Simulation summary

Mg3Pt4Ge4 (magnesium platinum germanide) (space group Immm) | DFT-r2SCAN | DOS at the Fermi level 0.29 per eV per atom
La2Rh5Cu5 (space group Pmmm) | DFT-r2SCAN | DOS at the Fermi level 0.62 per eV per atom